Computed values

With GGA-PBEsol, we obtain for a neutral Cd-on-Sb antisite (next to 3 Cd and 1 Sn) in CdSnSb2 (space group R3m, no. 160) (vs. pure elements, 28 atoms/cell) a formation enthalpy of 0.87 eV.
Calculations on a neutral vacant Te site in ordered PbS0.5Se0.25Te0.25 (space group P-1, no. 2) (vs. pure elements, 32 atoms/cell) with GGA-PBE (remark: doubtful: it includes the strain energy of another functional's geometry) yield a formation enthalpy of 1.46 eV.
With GGA-PBEsol, we obtain for a neutral vacant Ga site in zincblende gallium monophosphide (32-atom supercell, P-rich conditions) a formation enthalpy of 3.58 eV.
With r²SCAN+rVV10, we obtain for neutral interstitial Cu in diamond-cubic germanium (space group Fd-3m, no. 227) (vs. pure elements, 32 atoms/cell) (remark: doubtful) a formation enthalpy of 2.17 eV.